DFT results

## reaction Si2H6* → 2 SiH3* on Si-terminated CoSi2(111) precovered with 3.4 (EtCp) per nm², 1.49 nm² surface supercell
rev-vdW-DF2 results
remark: this method missed its lab check on clean surfaces' barriers; the layer has a lower arrangement that the search missed; DFT didn't follow the whole path
activation energy from the adsorbed reactant: 2.06 eV
apparent activation energy relative to the gas-phase reactant: 1.69 eV

## the reaction cyclo[C(O)CCHCHCHCCHCH]* → CHCHCCHCHCHCCO* on Rh(100)
r2SCAN+rVV10//rev-vdW-DF2 results
remark: the same calculation in rev-vdW-DF2 missed its lab check
activation energy from the adsorbed reactant: 0.91 eV

## reaction Ru(CH2CHCHCH2)(PhEt)* → Ru(cyclo[C(CH2CH2)CHCHCHCHCH])(CH2CHCHCH2)* + H* on Ru(10-15) precovered with 5.9 O per nm², 1.69 nm² cell, PhEt: ethylbenzene
optB88-vdW//rev-vdW-DF2 results
remark: the same calculation in rev-vdW-DF2 missed its lab check on clean surfaces' barriers; the layer rearranges into a higher form than its reference, and a lower one may exist; the search may have missed a lower arrangement of the layer
activation energy from the adsorbed reactant: 0.64 eV
apparent activation energy relative to the gas-phase reactant: -2.34 eV

## H-transfer step from adsorbed SiHF₂ to the Ir(100) surface, SiHF₂* → SiF₂* + H*
rev-vdW-DF2 results
remark: this method missed its lab check; the saddle is mainly another motion than the bond's breaking
activation energy from the adsorbed reactant: 0.01 eV

## reaction CoCp(CO)2* → CoCp(CO)* + CO* on Co/Si-terminated CoSi(100) precovered with 5.1 CH3 per nm², 1.56 nm² surface supercell
RPBE//rev-vdW-DF2 results
remark: the reactant is unbound in this method, so this means little
activation energy from the adsorbed reactant: 1.18 eV

## reaction Ni(Me-amd)2* → Ni(Me-amd)* + Me-amd* on Al/Ni-terminated NiAl(110) precovered with 2.4 Me-amd per nm², 1.64 nm² cell, Me-amd: N,N'-dimethylacetamidinate
RPBE//rev-vdW-DF2 results
remark: an adsorbed state may be short-lived; the barrier may be far too high, as the path may not begin at the reactant's lowest pose; the saddle has no imaginary mode on a rigid slab; the reactant is unbound in this method, so this means little
activation energy from the adsorbed reactant: 0.06 eV

## cyclo[C(CC)CCCHCH]* → CHCHC(CC)CC* on the Al/Ru-terminated (110) surface of RuAl
RPBE//rev-vdW-DF2 results
activation energy from the adsorbed reactant: 1.48 eV

## the reaction CH3OH* → CH3* + OH* on Mo(110) precovered with 10.7 O per nm², 1.12 nm² cell
optB88-vdW//rev-vdW-DF2 results
remark: the same calculation in rev-vdW-DF2 missed its lab check on clean surfaces' barriers; the layer has a lower arrangement that the search missed
activation energy from the adsorbed reactant: 1.31 eV
reverse reaction barrier with respect to separately adsorbed products: 2.57 eV
apparent activation energy relative to the gas-phase reactant: 0.22 eV
difference in gas-referenced transition-state energy between the covered and clean surfaces (covered − clean): 0.07 eV

## reaction Hf(N(CH3)2)CpN* → Hf(N(CH3)2)(Cp)* + N* on Hf/N-terminated HfN(100)
rev-vdW-DF2 results
remark: this method missed its lab check
activation energy from the adsorbed reactant: 2.65 eV

## reaction Ti(CH3CH(CH2)O)* → Ti* + CH3CH(CH2)O* on Si/Ti-terminated C54-TiSi2(131) (axes a < b < c)
optB88-vdW//rev-vdW-DF2 results
remark: the same calculation in rev-vdW-DF2 missed its lab check
activation energy from the adsorbed reactant: 0.89 eV

## surface reaction SiH₂I₂(ads) → SiH₂I(ads) + I(ads) on Ni/Si-terminated NiSi(111) initially covered with PF₃ at 2.6 per nm², 1.16 nm² surface supercell
RPBE//rev-vdW-DF2 results
remark: it may split as it lands; the layer rearranges into a higher form than its reference, and a lower one may exist; the reactant is unbound in this method, so this means little
activation energy from the adsorbed reactant: 0.95 eV

## reaction Si2H6* → 2 SiH3* on Si-terminated PtSi(011) (axes b < a < c) precovered with 3.8 CH2CHCH2 per nm², 1.58 nm² surface supercell
RPBE//rev-vdW-DF2 results
remark: the barrier may be too high, as the path starts above the reactants' lowest state; the reactant is unbound in this method, so this means little
activation energy from the adsorbed reactant: 1.70 eV

## CHNH* dissociating to CNH* + H* on Al/Cu-terminated η2-CuAl(001) (b < c < a)
RPBE//rev-vdW-DF2 results
activation energy from the adsorbed reactant: 1.89 eV

## the reaction HCN* → CH* + N* on Mo/Si-terminated tetragonal MoSi2(110)
rev-vdW-DF2 results
remark: this method missed its lab check
activation energy from the adsorbed reactant: 1.34 eV
apparent activation energy relative to the gas-phase reactant: -0.88 eV

## reaction AlH(Cp)* → Al(Cp)* + H* on Al-terminated Ni2Al3(10-11)
rev-vdW-DF2 results
remark: this method missed its lab check
activation energy from the adsorbed reactant: 0.24 eV

## WOCl₄* → WCl₄* + O* step on Si-terminated t-WSi₂(112) at a N(CH₃)₂ precoverage of 3.2 nm⁻², 1.24 nm² surface supercell
optB88-vdW//rev-vdW-DF2 results
remark: the same calculation in rev-vdW-DF2 missed its lab check on clean surfaces' barriers; the barrier may be far too high, as the path may not begin at the reactant's lowest pose; the surface itself rearranges; the path may rise further; only an estimate, as no saddle converged
activation energy from the adsorbed reactant: 1.43 eV